At the GFN1-xTB (tight binding) level, IrRu3O8 (space group Cmmm) shows a lowest optical phonon at the zone centre (negative if imaginary) of 140.4 cm⁻¹.
According to PET-OMat-S (machine-learned potential), Zn2SSe (space group P6_3mc) (+2% (0001) biaxial strain) has a lowest optical phonon at the zone centre (negative if imaginary) of 45.84 cm⁻¹.